{"formula": "A-type lanthanum oxide", "case": "interstitial silver (Agᵢ) diffusion, path: the lowest for long-range travel within one plane, charge +1", "xc": "r2SCAN", "remark": "not checked against measurements", "lowest principal value of the saddle's elastic dipole less the ground state's orientation average (positive if it expands the crystal) [eV]": 4.1, "middle principal value of the saddle's elastic dipole less the ground state's orientation average (positive if it expands the crystal) [eV]": 4.2, "highest principal value of the saddle's elastic dipole less the ground state's orientation average (positive if it expands the crystal) [eV]": 18.9}
{"formula": "M-phase (P21/c) HfO₂ (1̄11) film with 6 layers of metal ions and vacuum on both sides", "case": "2×1 cell, bare, doped with 1 Si for Hf per 87 Å² cell, dopants in the second cation layer", "xc": "r²SCAN+rVV10", "remark": "this method missed its lab check", "segregation energy from the film's middle (negative if favorable) [eV per Si]": -0.155}
{"formula": "hydroxylated α-cristobalite SiO₂(101) (single silanols, 4.9 OH/nm²)", "case": "band of the Si-O stretch of O bonded to Hf and Si (mixed with the Hf-O stretch of O bonded to Hf and Si; one mode per cell) at the reacting site before the step Hf-O-H* + HfCl4 → Hf-O-HfCl3* + HCl (earlier: HfCl4 binds at O-H and loses Cl as HCl, then H2O replaces the grafted group's Cl with OH, releasing HCl (three times)), cell area 1.6 nm²", "xc": "PBEsol", "mean length of the stretching bonds [Å]": 1.619}
{"formula": "interstitial O in amorphous In-Ga-Zn-O with an In:Ga:Zn atomic ratio of 1:4:1", "case": "at a site where it rests at charge 0 as a peroxide ion, with O bonded to In at 2.17 Å, In at 2.23 Å, and O bonded to Ga at 1.93 Å, Ga at 2.02 Å, Fermi level at the conduction band minimum, against ½O2", "xc": "r2SCAN", "remark": "a learned potential made the glass; not checked against measurements, and a related check on crystals missed; one site in one model", "formation energy (charge 0) [eV]": 0.80, "formation energy (charge -2) [eV]": -1.01}
{"formula": "Al(CH3)Cl2 adsorbed on Al-terminated γ-TiAl(110)", "xc": "detailed balance with unit sticking on rev-vdW-DF2", "remark": "this method missed its lab check on binding energies", "log10 of the desorption rate constant in s⁻¹ (200 °C)": -0.5, "log10 of the desorption rate constant in s⁻¹ (300 °C)": 2.5, "log10 of the desorption rate constant in s⁻¹ (400 °C)": 4.6}
{"formula": "HfF₄ (100)", "case": "reaction Hf(tfac)* + 3 F* → Hf vacancy + HfF3(tfac)(g) (tfac = trifluoroacetylacetonate) at a top Hf atom (originally bonded to 6 F), 1.52 nm² surface cell", "xc": "r²SCAN+rVV10", "remark": "not checked against measurements", "desorption energy of the etch product [eV]": 4.47}
{"formula": "elementary step MoHBr₃* + * → MoBr₃* + H* on Mo(110)", "xc": "rev-vdW-DF2", "remark": "this method missed its lab check; the path may rise further; only an estimate, as no saddle converged; a reactant or product has no intact minimum; further bonds break past the saddle", "activation barrier from the adsorbed reactant [eV]": 0.21}
{"formula": "single Rh adatom on freestanding graphene with one C vacancy, lattice expanded 6% in both in-plane directions", "xc": "r²SCAN+rVV10", "remark": "this method missed its lab check", "binding energy (at its deepest site, against the free atom, positive if bound) [eV]": 9.10, "energy relative to the free atom (at the transition state for passing through) [eV]": -7.69, "energy relative to bulk Rh (at its deepest site) [eV]": -3.32, "energy relative to bulk Rh (at the transition state for passing through) [eV]": -1.90, "energy relative to an adatom on the pristine sheet (at its deepest site) [eV]": -7.07, "energy relative to an adatom on the pristine sheet (at the transition state for passing through) [eV]": -5.65}
{"formula": "gaseous ReO2F3⁺", "case": "doublet, cation of: trifluorodioxorhenium", "xc": "ωB97X-D3(BJ)", "smallest F-Re-O angle [degrees]": 80, "largest F-Re-O angle [degrees]": 138, "O-Re-O angle [degrees]": 111}
{"formula": "Lu₂Ni₂In", "sg": "Cmmm, #65", "case": "r2SCAN-relaxed structure, c < a < b", "xc": "PBEsol", "ballistic conductance per area (across the (001) plane) [×10¹⁵ S/m²]": 0.546, "ballistic conductance per area (across the (100) plane) [×10¹⁵ S/m²]": 0.625, "ballistic conductance per area (across the (010) plane) [×10¹⁵ S/m²]": 0.325, "ballistic conductance per area (across the (110) plane) [×10¹⁵ S/m²]": 0.622, "ballistic conductance per area (across the (101) plane) [×10¹⁵ S/m²]": 0.675, "ballistic conductance per area (across the (011) plane) [×10¹⁵ S/m²]": 0.551}
{"formula": "an isolated pair of neutral Cu and Pt atoms", "case": "lowest electronic state found, relative to the separate atoms", "xc": "scalar-relativistic r²SCAN", "remark": "not checked against measurements", "interaction energy (0.35 Å apart) [eV]": 7920.6, "interaction energy (0.4 Å apart) [eV]": 5374.4, "interaction energy (0.45 Å apart) [eV]": 3777.6, "interaction energy (0.5 Å apart) [eV]": 2717.5, "interaction energy (0.6 Å apart) [eV]": 1432.4, "interaction energy (0.7 Å apart) [eV]": 778.4}
{"formula": "non-crystalline Ga-Zn oxide of metal composition Ga:Zn = 1:1", "case": "Ga atom (bonded to 4 O; 2.59 Å from the defect) at interstitial H (charge -1; as H on metal; nearest metals Zn at 1.6 Å, Ga at 2.6 Å, Zn at 2.6 Å, Zn at 3.0 Å and Ga at 3.1 Å)", "xc": "r2SCAN", "remark": "such values missed their lab check; a learned potential made the glass; usually not the lowest form at this charge; the sign means little, as η is near 1", "quadrupole coupling C_Q of ⁷¹Ga [MHz]": -10.6, "field-gradient asymmetry η": 0.98}
{"formula": "MoO₂Cl₂ adsorbed on the bare (0001) facet of Ru", "case": "undissociated, 0.99 molecules/nm²", "xc": "vdW-DF2", "remark": "the same calculation in r2SCAN+rVV10 missed its lab check; partly dissociated, with a bond stretched by over 18%; at best metastable, as a reacted form is lower in r2SCAN+rVV10", "adsorption energy (negative if bound) [eV]": -1.99}
{"formula": "one Cu atom on a free-standing trigonal-prismatic (1H) MoTe₂ monolayer lacking one Te atom in the upper face and the Te atom directly beneath it", "xc": "r²SCAN+rVV10", "remark": "this method missed its lab check", "binding energy (at its deepest site, against the free atom, positive if bound) [eV]": 3.14, "energy relative to the free atom (at the transition state for passing through) [eV]": -2.38, "energy relative to bulk Cu (at its deepest site) [eV]": 0.99, "energy relative to bulk Cu (at the transition state for passing through) [eV]": 1.76, "energy relative to an adatom on the pristine sheet (at its deepest site) [eV]": -1.39, "energy relative to an adatom on the pristine sheet (at the transition state for passing through) [eV]": -0.62}
{"formula": "non-crystalline In-Zn oxide of metal composition In:Zn = 2:1", "case": "O atom (bonded to 4 In; 3.38 Å from the defect) at interstitial H (charge +1; as a hydroxyl; nearest metals In at 2.4 Å, In at 2.7 Å, In at 2.8 Å, In at 2.9 Å and In at 3.3 Å)", "xc": "r2SCAN", "remark": "such values missed their lab check; a learned potential made the glass; the sign means little, as η is near 1", "quadrupole coupling C_Q of ¹⁷O [MHz]": -2.94, "field-gradient asymmetry η": 0.93}
{"formula": "the Σ25 (430)[001] symmetric tilt grain boundary in rock-salt MgO", "xc": "r2SCAN", "remark": "from thin grains and few k-points, so it can be tenths of an eV off; the two grains' band edges are offset, which narrows the gap; may depend on the cell's size", "highest occupied level relative to the bulk valence band maximum [eV]": 0.72, "lowest empty level relative to the bulk conduction band minimum [eV]": -0.55}